Computed values

- monoclinic hafnium oxide, vacancy on the oxygen sublattice paired with a vacancy on the hafnium sublattice, charge -1, spin 1/2, on the O site with 3 Hf at a mean 2.08 Å, about C1 symmetry, nucleus: Hf with 7 O at 2.01 to 2.26 Å, 2.12 Å from the atom with the most spin: HSE06 (remark: this charge is never the stable one; the isotropic part lacks core polarization) principal ¹⁷⁷Hf hyperfine value (smallest in size) -20.9 MHz, principal ¹⁷⁷Hf hyperfine value (middle in size) -21.6 MHz, principal ¹⁷⁷Hf hyperfine value (largest in size) -24.0 MHz